Relaxed structures from a DFT study of one He atom in amorphous TiSi2O6

They can include metastable forms, forms that only their symmetry keeps from distorting, and reference structures, such as a clean host or a free molecule. Many lattices were held, and may come from another functional. Learned potentials proposed many of the starting structures, and made any amorphous part.

A cell of the film with one added He (1 He, 72 O, 24 Si and 12 Ti atoms), relaxed in r2SCAN+rVV10:
109
Lattice="11.8276 0.0643 -0.23 0.0642 11.7037 0.0183 -0.2289 0.0183 12.0015" pbc="T T T"
Ti 5.121 7.814 -0.061
Ti 2.18 4.895 0.024
O 10.553 4.497 0.237
Si 2.808 9.729 0.155
O 2.498 11.301 0.332
O 6.605 0.194 0.412
O 6.831 8.177 0.42
Ti 5.302 3.995 0.66
O 9.159 0.433 0.942
O 4.033 6.971 1.179
O 6.303 5.341 1.39
O 2.244 1.938 1.535
O 2.555 9.031 1.628
Si 7.767 11.744 1.63
Si 1.986 0.351 1.68
O 2.189 4.546 1.808
O 0.391 0.119 1.886
Ti 10.691 1.108 1.909
Ti 10.302 4.511 2.04
O 4.482 3.21 2.054
Ti 6.916 8.671 2.139
O 7.808 10.248 2.23
Si 3.692 8.094 2.319
O 10.817 2.839 2.391
Si 2.879 3.18 2.36
O 8.576 4.745 2.528
O 5.135 8.887 2.477
Si 7.204 5.584 2.735
O 7.36 1.086 2.798
O 7.549 7.168 2.92
O 2.943 11.501 2.923
O 11.327 5.643 3.021
O 10.072 0.487 3.507
O 3.294 7.579 3.792
O 2.649 3.008 3.936
O 5.246 0.125 4.001
O 6.376 5.13 4.052
Si 6.536 1.089 4.19
Si 3.776 11.395 4.299
O 10.721 8.138 4.518
O 0.636 1.407 4.551
O 6.187 2.605 4.564
Ti 11.035 6.338 4.664
O 0.365 10.403 4.829
Ti 11.191 0.325 4.901
O 3.642 9.924 4.932
Si 2.066 1.981 5.029
Si 3.762 8.328 5.169
O 3.094 0.765 5.32
Si 6.247 4.057 5.251
O 9.582 5.493 5.301
O 7.409 0.527 5.44
Si 11.28 9.375 5.387
O 5.312 7.993 5.539
O 10.137 10.419 5.945
O 4.865 4.2 6.1
O 0.498 6.079 6.16
O 7.483 4.266 6.297
O 1.838 2.759 6.391
O 2.858 7.791 6.389
O 6.295 10.181 6.523
Si 8.983 4.798 6.641
O 10.894 1.024 6.702
Si 6.133 8.619 6.788
O 0.28 8.703 6.869
Si 6.952 11.605 6.862
O 7.56 7.868 6.967
O 9.918 3.556 7.08
Ti 1.326 7.317 7.218
O 5.731 0.816 7.503
Ti 10.042 11.361 7.62
Si 4.565 4.363 7.688
O 9.034 5.914 7.834
He 2.514 10.511 7.811
O 8.237 11.426 7.824
Si 2.228 2.774 7.944
O 4.988 5.845 8.049
O 2.994 4.21 8.104
O 5.322 8.406 8.192
Ti 10.853 2.547 8.265
Si 8.226 7.224 8.319
O 3.31 1.62 8.359
O 5.375 3.213 8.517
Si 4.919 1.646 8.623
O 10.905 10.11 8.589
O 0.828 2.625 8.714
Si 5.479 7.012 9.013
O 1.293 7.266 9.047
O 9.044 8.363 9.093
O 10.21 0.955 9.158
O 7.046 6.773 9.338
O 10.417 3.519 9.744
Si 10.187 9.272 9.786
O 5.26 1.044 10.089
O 4.642 7 10.376
O 7.859 1.259 10.539
O 11.179 8.206 10.479
Si 0.917 7.741 10.556
O 9.645 10.46 10.782
Ti 9.489 0.602 10.858
O 1.695 9.098 10.984
Si 6.378 1.328 11.223
Si 11.013 3.42 11.246
O 0.784 3.667 11.437
O 3.677 4.472 11.594
O 1.297 6.538 11.568
O 10.653 1.875 11.767
O 4.13 9.451 11.757
O 6.139 2.795 11.859

A cell of the film with one added He (1 He, 72 O, 24 Si and 12 Ti atoms), relaxed in r2SCAN+rVV10:
109
Lattice="11.8276 0.0643 -0.23 0.0642 11.7037 0.0183 -0.2289 0.0183 12.0015" pbc="T T T"
Ti 5.127 7.823 -0.081
Ti 2.187 4.892 0.014
Si 2.811 9.729 0.141
O 10.571 4.502 0.22
O 2.491 11.299 0.321
O 6.615 0.157 0.393
O 6.837 8.172 0.407
Ti 5.303 3.982 0.654
O 9.163 0.425 0.929
O 4.04 6.969 1.154
O 6.316 5.322 1.379
O 2.25 1.934 1.529
O 2.557 9.025 1.61
Si 7.774 11.726 1.617
Si 1.986 0.349 1.671
O 2.187 4.544 1.799
O 0.391 0.122 1.879
Ti 10.692 1.114 1.893
Ti 10.318 4.516 2.024
O 4.48 3.214 2.055
Ti 6.921 8.662 2.129
O 7.822 10.234 2.227
Si 3.696 8.087 2.297
O 10.834 2.845 2.371
Si 2.878 3.181 2.355
O 8.592 4.742 2.514
O 5.139 8.88 2.459
Si 7.215 5.573 2.723
O 7.351 1.073 2.776
O 7.554 7.159 2.906
O 2.943 11.49 2.91
O 11.333 5.649 3.014
O 10.062 0.509 3.494
O 3.294 7.569 3.769
O 2.651 3.006 3.93
O 5.243 0.119 3.995
O 6.394 5.118 4.043
Si 6.538 1.079 4.174
Si 3.773 11.385 4.288
O 0.63 1.421 4.545
O 10.727 8.145 4.507
O 6.193 2.595 4.551
Ti 11.035 6.345 4.655
O 0.358 10.42 4.787
Ti 11.184 0.337 4.884
O 3.647 9.91 4.918
Si 2.066 1.979 5.022
Si 3.772 8.312 5.145
Si 6.261 4.045 5.242
O 3.083 0.752 5.307
O 9.582 5.506 5.301
O 7.418 0.517 5.419
Si 11.293 9.389 5.361
O 5.326 7.972 5.496
O 10.148 10.424 5.93
O 4.882 4.192 6.094
O 0.497 6.094 6.152
O 7.499 4.245 6.287
O 1.854 2.756 6.386
O 2.882 7.77 6.373
O 6.328 10.151 6.477
Si 8.991 4.792 6.637
O 10.898 1.026 6.69
Si 6.148 8.592 6.747
O 0.319 8.733 6.834
Si 6.965 11.58 6.835
O 7.57 7.837 6.94
O 9.942 3.559 7.065
Ti 1.337 7.33 7.198
O 5.729 0.768 7.481
Ti 10.053 11.361 7.608
Si 4.591 4.335 7.687
O 9.028 5.894 7.844
O 8.246 11.411 7.805
Si 2.245 2.755 7.939
O 3.022 4.183 8.109
O 5.031 5.807 8.065
O 5.319 8.386 8.142
O 3.319 1.589 8.343
Ti 10.869 2.544 8.252
Si 8.236 7.221 8.306
O 5.397 3.168 8.495
Si 4.929 1.605 8.604
O 10.927 10.117 8.576
O 0.844 2.606 8.708
Si 5.487 7.014 8.996
O 1.29 7.273 9.026
O 10.209 0.959 9.145
O 9.07 8.366 9.051
O 7.055 6.814 9.341
O 10.439 3.521 9.728
Si 10.2 9.275 9.765
O 5.267 1.002 10.07
He 7.858 4.412 10.441
O 4.638 7.023 10.351
O 7.858 1.258 10.531
Si 0.922 7.74 10.539
O 11.186 8.212 10.47
Ti 9.488 0.601 10.844
O 9.643 10.459 10.759
O 1.708 9.092 10.967
Si 6.373 1.298 11.211
Si 11.026 3.418 11.233
O 0.799 3.656 11.427
O 1.299 6.53 11.545
O 3.684 4.47 11.587
O 4.137 9.463 11.749
O 10.652 1.876 11.754
O 6.11 2.754 11.86

A cell of the film with one added He (1 He, 72 O, 24 Si and 12 Ti atoms), relaxed in r2SCAN+rVV10:
109
Lattice="11.8276 0.0643 -0.23 0.0642 11.7037 0.0183 -0.2289 0.0183 12.0015" pbc="T T T"
Ti 5.142 7.801 -0.061
Ti 2.199 4.872 0.019
O 10.571 4.483 0.227
Si 2.826 9.707 0.152
O 2.507 11.277 0.329
O 6.615 0.182 0.413
O 6.853 8.159 0.42
Ti 5.324 3.981 0.651
O 9.171 0.417 0.937
O 4.048 6.949 1.168
O 6.323 5.328 1.384
O 2.274 1.914 1.528
O 2.568 9.006 1.623
Si 7.78 11.73 1.629
Si 2.002 0.33 1.677
O 2.21 4.522 1.804
O 0.406 0.11 1.883
Ti 10.706 1.099 1.899
O 4.507 3.194 2.046
Ti 10.323 4.5 2.031
Ti 6.933 8.655 2.139
O 7.819 10.234 2.231
Si 3.705 8.068 2.311
O 10.841 2.829 2.38
Si 2.905 3.158 2.354
O 8.596 4.73 2.522
O 5.149 8.86 2.469
Si 7.224 5.568 2.73
O 7.37 1.073 2.796
O 7.57 7.152 2.919
O 2.955 11.473 2.92
O 11.345 5.633 3.014
O 10.081 0.486 3.5
O 3.309 7.552 3.785
O 2.68 2.98 3.93
O 5.256 0.11 4.001
O 6.396 5.112 4.046
Si 6.547 1.073 4.188
Si 3.788 11.37 4.297
O 0.647 1.403 4.546
O 10.743 8.127 4.513
O 6.197 2.589 4.564
Ti 11.051 6.327 4.658
O 0.377 10.4 4.799
Ti 11.201 0.319 4.89
O 3.666 9.895 4.927
Si 2.083 1.961 5.024
Si 6.264 4.042 5.247
Si 3.789 8.298 5.159
O 3.096 0.733 5.318
O 9.6 5.483 5.3
O 7.423 0.512 5.436
Si 11.308 9.37 5.37
O 5.342 7.961 5.516
O 10.162 10.405 5.936
O 4.883 4.19 6.096
O 0.515 6.076 6.154
O 7.503 4.247 6.291
O 1.863 2.742 6.385
O 2.896 7.759 6.387
O 6.329 10.146 6.497
Si 9.002 4.779 6.637
O 10.909 1.007 6.697
Si 6.162 8.585 6.767
O 0.331 8.712 6.845
Si 6.972 11.574 6.851
O 7.588 7.836 6.958
O 9.941 3.537 7.07
Ti 1.351 7.31 7.207
O 5.742 0.765 7.504
Ti 10.062 11.34 7.614
Si 4.586 4.333 7.688
O 9.052 5.885 7.838
O 8.257 11.398 7.814
Si 2.247 2.745 7.939
O 3.017 4.176 8.109
O 5.011 5.809 8.065
O 5.339 8.374 8.164
Ti 10.87 2.525 8.257
Si 8.248 7.199 8.317
O 3.325 1.584 8.351
O 5.397 3.172 8.498
Si 4.934 1.608 8.616
O 10.923 10.086 8.582
O 0.845 2.596 8.707
Si 5.497 6.993 9.007
O 1.304 7.252 9.035
O 9.07 8.337 9.089
O 10.225 0.934 9.152
O 7.064 6.761 9.337
O 10.436 3.499 9.736
Si 10.208 9.251 9.781
O 5.27 1.021 10.089
He 6.754 10.058 10.094
O 4.66 7.002 10.369
O 7.871 1.23 10.531
Si 0.937 7.72 10.548
O 11.202 8.192 10.48
O 9.663 10.439 10.777
Ti 9.502 0.581 10.853
O 1.725 9.072 10.975
Si 6.391 1.309 11.218
Si 11.029 3.402 11.239
O 0.801 3.643 11.433
O 3.697 4.454 11.586
O 1.314 6.512 11.555
O 10.664 1.858 11.762
O 6.159 2.781 11.847
O 4.152 9.44 11.763

A cell of the film with one added He (1 He, 72 O, 24 Si and 12 Ti atoms), relaxed in r2SCAN+rVV10:
109
Lattice="11.8276 0.0643 -0.23 0.0642 11.7037 0.0183 -0.2289 0.0183 12.0015" pbc="T T T"
Ti 2.179 4.896 -0.007
Si 2.79 9.738 0.131
O 10.569 4.504 0.21
O 2.469 11.307 0.308
O 6.596 0.202 0.382
He 9.482 7.231 0.388
O 6.812 8.206 0.4
Ti 5.302 4.001 0.631
O 9.148 0.442 0.917
O 4.032 6.989 1.151
O 6.302 5.347 1.362
O 2.237 1.94 1.512
Si 7.69 0.053 1.586
O 2.534 9.034 1.601
Si 1.971 0.356 1.661
O 2.187 4.549 1.778
O 0.377 0.129 1.874
Ti 10.677 1.12 1.885
O 4.478 3.213 2.022
Ti 10.307 4.525 2.012
Ti 6.894 8.693 2.122
O 7.793 10.264 2.212
Si 2.876 3.184 2.332
Si 3.679 8.106 2.292
O 10.807 2.851 2.366
O 8.582 4.773 2.496
O 5.114 8.911 2.459
Si 7.203 5.599 2.705
O 7.341 1.103 2.767
O 7.533 7.187 2.893
O 2.934 11.498 2.897
O 11.333 5.648 3.005
O 10.05 0.509 3.485
O 3.284 7.584 3.765
O 2.65 3.011 3.908
O 5.234 0.139 3.981
O 6.381 5.138 4.024
Si 6.525 1.102 4.164
Si 3.765 11.397 4.276
O 0.62 1.429 4.525
O 6.176 2.617 4.542
O 10.725 8.147 4.492
Ti 11.033 6.348 4.644
O 0.352 10.425 4.777
Ti 11.177 0.342 4.871
O 3.645 9.925 4.912
Si 2.056 1.989 5.001
Si 3.769 8.327 5.14
Si 6.244 4.07 5.225
O 3.072 0.763 5.294
O 9.58 5.509 5.291
Si 11.287 9.392 5.348
O 7.406 0.54 5.408
O 5.322 7.986 5.494
O 10.14 10.426 5.917
O 4.861 4.223 6.069
O 0.498 6.1 6.139
O 7.48 4.272 6.273
O 1.839 2.77 6.363
O 2.879 7.786 6.369
O 6.327 10.166 6.462
Si 8.979 4.801 6.625
O 10.889 1.028 6.677
Si 6.147 8.608 6.743
O 0.314 8.738 6.822
Si 6.954 11.598 6.823
O 7.566 7.848 6.939
O 9.916 3.557 7.053
Ti 1.333 7.337 7.187
O 5.717 0.785 7.47
Ti 10.041 11.362 7.595
Si 4.564 4.362 7.661
O 9.027 5.901 7.832
O 8.236 11.428 7.791
Si 2.226 2.77 7.916
O 4.986 5.839 8.04
O 2.996 4.202 8.085
O 5.325 8.407 8.143
Ti 10.851 2.547 8.239
O 3.305 1.61 8.325
Si 8.222 7.217 8.304
O 5.377 3.196 8.464
Si 4.915 1.632 8.584
O 10.898 10.104 8.561
O 0.826 2.619 8.685
Si 5.471 7.024 8.984
O 1.282 7.278 9.015
O 10.209 0.954 9.133
O 9.038 8.361 9.074
O 7.035 6.783 9.323
O 10.418 3.519 9.719
Si 10.181 9.273 9.762
O 5.257 1.043 10.055
O 4.623 7.038 10.339
O 7.855 1.26 10.509
Si 0.91 7.744 10.527
O 11.173 8.209 10.458
Ti 9.484 0.605 10.833
O 9.64 10.463 10.757
O 1.689 9.1 10.955
Si 6.372 1.332 11.19
Si 11.018 3.421 11.22
O 0.79 3.661 11.404
O 1.293 6.537 11.533
O 3.679 4.485 11.565
O 10.65 1.878 11.743
O 4.116 9.477 11.739
O 6.133 2.801 11.823
Ti 4.88 7.857 11.91

A cell of the film with one added He (1 He, 72 O, 24 Si and 12 Ti atoms), relaxed in r2SCAN+rVV10:
109
Lattice="11.4199 -0.3749 0.1033 -0.3568 11.3142 0.1828 0.1033 0.1897 11.7594" pbc="T T T"
O 1.397 9.597 0.269
O 3 7.456 0.428
O 0.296 4.137 0.51
O 7.252 3.596 0.619
O 4.32 0.812 0.745
O 10.255 7.223 0.767
Si 2.781 9.003 0.835
O 9.473 9.694 0.781
O 6.227 10.892 0.752
O 9.105 1.13 0.968
Si 3.588 2.201 1.007
O 4.621 3.281 1.722
O 5.143 6.002 1.683
O 7.82 6.893 1.778
O 2.333 1.908 1.984
Si 0.61 4.662 2.011
Ti 9.194 10.922 2.026
O 2.19 5.158 2.055
Ti 6.738 2.975 2.19
Ti 9.661 6.665 2.416
O 2.777 9.151 2.439
Si 6.262 11.035 2.384
O 6.374 1.267 2.599
O 10.907 5.339 2.567
Ti 3.809 4.745 2.786
O 7.699 10.526 2.933
O 10.938 -0.079 2.963
Ti 6.662 6.35 2.968
O 5.11 10.134 3.006
O 8.413 2.977 3.105
O 0.544 3.429 3.084
Si 1.868 2.55 3.409
O 6.377 4.356 3.502
O 10.185 7.934 3.593
Si 3.656 9.82 3.624
O 3.104 3.471 3.913
O 8.464 5.796 3.876
O 6.372 7.726 4.105
O 4.377 5.794 4.163
O 2.91 11.108 4.204
Ti 8.045 4.124 4.373
Ti 0.086 0.256 4.53
O 1.505 1.473 4.579
O 3.985 8.746 4.802
Si 10.656 8.073 5.139
O 0.02 9.869 5.182
Si 5.437 8.217 5.343
O 0.293 7.296 5.473
Ti 3.257 0.632 5.712
O 10.262 0.459 5.785
Si 4.145 5.757 5.776
O 4.974 0.201 6.045
O 2.566 5.981 5.962
He 0.374 3.621 6.065
O 8.297 3.577 6.095
O 9.342 8.082 6.117
O 6.175 9.375 6.214
O 5.08 6.966 6.323
O 3.125 2.271 6.549
O 4.649 4.416 6.507
Si 1.423 6.916 6.581
O 2.102 10.833 7.054
O 2.095 8.222 7.225
Si 5.396 10.443 7.174
Si 10.076 0.403 7.398
Si 4.133 3.169 7.409
Si 8.761 3.266 7.602
O 0.736 6.017 7.721
O 9.092 1.664 7.764
O 5.389 2.244 7.845
O 6.812 -0.082 7.935
Ti 8.998 8.38 7.869
Si 2.623 9.561 7.932
O 0.073 1.174 8.017
O 9.921 4.316 8.017
O 4.244 9.633 8.011
O 9.274 10.218 8.034
O 10.043 7.024 8.528
O 7.396 7.795 8.532
Si 10.765 5.574 8.615
O 7.562 3.393 8.676
O 3.463 3.732 8.79
Ti 6.516 1.411 8.951
O 2.015 9.593 9.425
Si 0.223 1.474 9.602
O 0.547 3.024 9.965
O 5.354 0.561 10.072
Si 7.338 7.328 10.107
O 1.296 0.458 10.239
O 11.129 5.219 10.159
O 5.607 3.509 10.347
Si 4.028 3.92 10.289
O 7.605 5.718 10.277
O 10.182 0.769 10.359
O 7.678 1.745 10.528
Ti 7.356 3.942 10.524
O 10.963 9.083 10.472
Si 0.999 10.151 10.538
O 3.971 5.459 10.772
O 5.92 7.628 10.84
O 8.525 8.221 10.754
Si 11.184 3.805 10.914
O 9.61 3.283 10.983
Si 9.143 1.697 11.167
O 3.203 3.015 11.352
Si 9.856 8.61 11.573
Si 4.906 11.303 11.748
Ti 4.623 6.776 11.792
O 4.112 9.91 11.823

A cell of the film with one added He (1 He, 72 O, 24 Si and 12 Ti atoms), relaxed in r2SCAN+rVV10:
109
Lattice="11.4199 -0.3749 0.1033 -0.3568 11.3142 0.1828 0.1033 0.1897 11.7594" pbc="T T T"
O 1.385 9.583 0.271
O 3.002 7.454 0.435
O 0.295 4.136 0.514
O 7.257 3.601 0.619
O 6.218 10.881 0.745
O 4.315 0.809 0.751
O 10.248 7.216 0.764
Si 2.775 9.001 0.836
O 9.477 9.691 0.779
O 9.104 1.125 0.969
Si 3.587 2.2 1.012
O 4.623 3.28 1.724
O 5.144 6 1.683
O 7.816 6.891 1.781
O 2.332 1.913 1.991
Si 0.61 4.663 2.014
Ti 9.195 10.917 2.026
O 2.191 5.158 2.056
Ti 6.743 2.977 2.188
Ti 9.658 6.664 2.416
O 2.775 9.157 2.439
Si 6.26 11.031 2.375
O 6.381 1.267 2.582
O 10.906 5.341 2.568
Ti 3.81 4.745 2.785
O 7.696 10.517 2.923
O 10.937 -0.079 2.966
Ti 6.66 6.35 2.974
O 5.106 10.142 3.011
O 8.416 2.978 3.105
O 0.544 3.434 3.092
Si 1.869 2.555 3.417
O 6.38 4.354 3.505
O 10.182 7.936 3.59
Si 3.653 9.823 3.627
O 3.107 3.475 3.917
O 8.463 5.798 3.879
O 6.371 7.73 4.106
O 4.386 5.795 4.16
O 2.904 11.108 4.212
Ti 8.048 4.124 4.375
Ti 0.093 0.252 4.53
O 1.504 1.48 4.588
O 3.984 8.746 4.802
Si 10.656 8.072 5.136
He 7.581 0.854 5.172
O 0.027 9.863 5.177
Si 5.435 8.218 5.345
O 0.288 7.29 5.47
Ti 3.249 0.63 5.722
O 10.273 0.448 5.789
Si 4.146 5.757 5.773
O 2.566 5.982 5.95
O 4.964 0.196 6.059
O 8.296 3.578 6.097
O 9.343 8.084 6.115
O 6.17 9.376 6.218
O 5.078 6.967 6.323
O 4.647 4.417 6.507
O 3.125 2.269 6.556
Si 1.421 6.91 6.575
O 2.094 10.829 7.063
O 2.089 8.217 7.222
Si 5.389 10.436 7.183
Si 10.078 0.395 7.4
Si 4.136 3.169 7.411
Si 8.765 3.257 7.6
O 0.742 6.005 7.715
O 9.084 1.651 7.756
O 5.397 2.248 7.841
O 6.804 -0.09 7.946
Ti 9.002 8.371 7.87
Si 2.616 9.553 7.935
O 0.071 1.174 8.021
O 9.938 4.293 8.01
O 4.237 9.622 8.016
O 9.277 10.21 8.037
O 10.042 7.005 8.52
O 7.397 7.791 8.528
Si 10.772 5.558 8.609
O 7.572 3.392 8.679
O 3.467 3.731 8.793
Ti 6.515 1.41 8.954
O 2.009 9.579 9.429
Si 0.222 1.467 9.606
O 0.55 3.014 9.976
O 5.343 0.571 10.073
Si 7.335 7.327 10.104
O 1.293 0.447 10.24
O 11.133 5.209 10.155
O 5.61 3.51 10.348
Si 4.03 3.918 10.292
O 7.604 5.719 10.276
O 10.179 0.765 10.36
O 7.676 1.742 10.531
Ti 7.359 3.942 10.523
O 10.957 9.075 10.467
Si 0.993 10.14 10.538
O 3.97 5.457 10.776
O 5.916 7.628 10.836
O 8.52 8.222 10.752
Si 11.186 3.799 10.917
O 9.611 3.279 10.985
Si 9.142 1.693 11.168
O 3.206 3.013 11.355
Si 9.852 8.605 11.572
Si 4.895 11.303 11.746
Ti 4.624 6.775 11.793
O 4.097 9.913 11.814

A cell of the film with one added He (1 He, 72 O, 24 Si and 12 Ti atoms), relaxed in r2SCAN+rVV10:
109
Lattice="11.4199 -0.3749 0.1033 -0.3568 11.3142 0.1828 0.1033 0.1897 11.7594" pbc="T T T"
O 1.374 9.54 0.237
O 0.333 4.198 0.504
O 3.04 7.474 0.453
O 7.381 3.633 0.583
O 4.317 0.814 0.835
O 10.196 7.29 0.782
Si 2.787 9.024 0.81
O 9.412 9.767 0.752
O 6.203 10.904 0.8
O 8.93 1.286 1.032
Si 3.489 2.168 1.022
O 4.402 3.356 1.661
O 5.138 5.976 1.712
O 7.798 6.725 1.804
O 2.235 1.848 2.003
Si 0.59 4.711 2.024
Ti 9.144 10.985 2.003
O 2.142 5.244 2.126
Ti 7.465 2.821 2.154
Ti 9.626 6.704 2.426
O 2.793 9.225 2.405
Si 6.256 11.091 2.426
O 6.54 1.348 2.62
O 10.863 5.376 2.56
Ti 3.766 4.69 2.76
O 7.698 10.523 2.933
O 10.858 -0.025 2.957
Ti 6.633 6.221 3.017
O 0.499 3.458 3.073
O 5.085 10.278 3.112
O 8.987 3.03 3.172
O 6.769 4.164 3.35
Si 1.797 2.548 3.414
O 10.142 8.023 3.562
Si 3.622 9.858 3.639
O 3.032 3.456 3.924
O 8.522 5.89 4.033
O 6.346 7.704 4.041
O 4.673 5.543 4.173
O 2.815 11.091 4.256
Ti 8.332 4.163 4.393
Ti 11.415 -0.08 4.646
O 1.414 1.493 4.605
O 3.964 8.716 4.748
Si 10.645 8.107 5.1
O -0.018 9.916 5.175
O 0.311 7.326 5.345
Si 5.427 8.209 5.286
Ti 3.19 0.632 5.748
Si 4.212 5.709 5.73
O 10.191 0.473 5.834
O 2.622 6.025 5.75
O 4.91 0.196 6.06
O 8.35 3.55 6.104
O 9.364 8.081 6.121
O 6.132 9.383 6.167
O 5.095 6.958 6.27
Si 1.449 6.897 6.429
O 3.081 2.272 6.585
O 4.609 4.427 6.606
O 2.073 8.194 7.142
O 2.048 10.822 7.09
Si 5.346 10.419 7.156
Si 10.01 0.386 7.447
Si 4.09 3.158 7.459
O 0.743 5.95 7.528
Si 8.751 3.252 7.631
O 8.995 1.627 7.835
O 5.351 2.226 7.883
Ti 9.028 8.342 7.878
Si 2.579 9.513 7.904
O 9.957 4.249 8.043
O 4.201 9.592 7.986
O 9.245 10.19 8.068
O 6.402 11.195 8.116
O 11.406 0.809 8.182
Si 10.839 5.529 8.543
O 10.092 6.973 8.499
O 7.414 7.775 8.514
O 7.517 3.439 8.65
He 3.845 6.762 8.656
O 3.416 3.717 8.834
Ti 6.528 1.399 8.93
O 1.955 9.488 9.393
Si 0.229 1.459 9.655
O 0.609 2.997 9.995
O 5.384 0.628 10.122
O 11.289 5.202 10.072
Si 7.313 7.322 10.094
O 1.313 0.407 10.204
Si 3.955 3.878 10.343
O 7.629 5.729 10.257
O 5.563 3.573 10.396
O 10.227 0.793 10.529
O 7.71 1.803 10.494
Ti 7.309 3.968 10.502
O 10.905 9.098 10.461
Si 0.975 10.1 10.509
O 5.87 7.556 10.802
O 8.461 8.255 10.763
Si 11.265 3.823 10.894
O 3.828 5.389 10.899
O 9.686 3.33 10.966
Si 9.147 1.787 11.191
O 3.139 2.868 11.309
Si 5.248 0.031 11.601
Si 9.796 8.655 11.57
Ti 4.606 6.716 11.82
O 4.084 9.959 11.773

A cell of the film with one added He (1 He, 72 O, 24 Si and 12 Ti atoms), relaxed in r2SCAN+rVV10:
109
Lattice="11.4199 -0.3749 0.1033 -0.3568 11.3142 0.1828 0.1033 0.1897 11.7594" pbc="T T T"
O 1.378 9.537 0.255
O 3.04 7.461 0.441
O 0.307 4.205 0.504
O 7.357 3.629 0.577
O 4.307 0.827 0.818
O 10.203 7.289 0.788
Si 2.788 9.006 0.822
O 9.401 9.76 0.753
O 6.197 10.913 0.802
O 8.916 1.282 1.032
Si 3.486 2.185 1.011
O 4.404 3.366 1.657
O 5.141 5.987 1.712
O 7.798 6.734 1.809
O 2.235 1.862 1.993
Si 0.582 4.712 2.023
Ti 9.133 10.983 2.001
O 2.137 5.241 2.112
Ti 7.44 2.823 2.152
Ti 9.626 6.707 2.431
O 2.794 9.185 2.421
Si 6.248 11.09 2.429
O 6.526 1.346 2.628
O 10.86 5.378 2.571
Ti 3.764 4.701 2.754
O 7.69 10.524 2.937
O 10.848 -0.019 2.95
Ti 6.633 6.227 3.022
O 0.495 3.459 3.071
O 5.079 10.267 3.107
O 8.97 3.03 3.16
Si 1.799 2.555 3.408
O 6.755 4.168 3.352
O 10.148 8.021 3.567
Si 3.621 9.841 3.645
O 3.029 3.468 3.92
O 8.516 5.887 4.034
O 6.348 7.702 4.056
O 4.663 5.558 4.17
O 2.811 11.08 4.245
Ti 8.322 4.159 4.389
Ti 11.417 -0.073 4.637
O 1.421 1.492 4.593
O 3.968 8.716 4.768
Si 10.652 8.115 5.104
O -0.015 9.927 5.17
Si 5.431 8.203 5.304
O 0.327 7.347 5.361
Ti 3.193 0.62 5.737
Si 4.209 5.707 5.731
O 10.21 0.481 5.84
O 2.621 6.024 5.762
O 4.912 0.186 6.05
O 8.341 3.532 6.095
O 9.367 8.089 6.119
O 6.141 9.376 6.18
O 5.094 6.95 6.285
Si 1.453 6.897 6.448
O 3.071 2.261 6.575
O 4.607 4.413 6.588
O 2.053 10.803 7.073
O 2.087 8.172 7.193
Si 5.353 10.421 7.158
Si 4.08 3.15 7.446
Si 10.026 0.387 7.452
O 0.726 5.939 7.524
Si 8.745 3.245 7.624
O 9.02 1.63 7.839
O 5.335 2.216 7.873
Ti 9.025 8.348 7.875
Si 2.589 9.516 7.917
O 9.935 4.26 8.032
O 4.211 9.598 7.996
O 9.248 10.192 8.068
O 6.406 11.207 8.112
O 11.424 0.791 8.198
Si 10.822 5.531 8.538
O 10.09 6.981 8.495
O 7.411 7.779 8.51
O 7.509 3.427 8.643
O 3.41 3.718 8.82
Ti 6.507 1.4 8.937
O 1.969 9.538 9.406
Si 0.225 1.461 9.67
He 2.167 6.897 9.657
O 0.59 3.006 9.996
O 5.368 0.603 10.115
O 11.255 5.204 10.071
Si 7.313 7.327 10.089
O 7.594 5.726 10.25
O 1.31 0.426 10.25
Si 3.968 3.877 10.323
O 5.563 3.518 10.374
O 10.219 0.791 10.532
O 7.698 1.789 10.491
Ti 7.302 3.959 10.495
O 10.918 9.105 10.472
Si 0.982 10.117 10.531
O 5.886 7.595 10.814
O 8.483 8.237 10.75
Si 11.24 3.827 10.894
O 3.902 5.399 10.86
O 9.661 3.327 10.963
Si 9.132 1.779 11.191
O 3.129 2.901 11.306
Si 5.24 0.028 11.604
Si 9.804 8.652 11.571
Ti 4.627 6.73 11.815
O 4.086 9.951 11.8
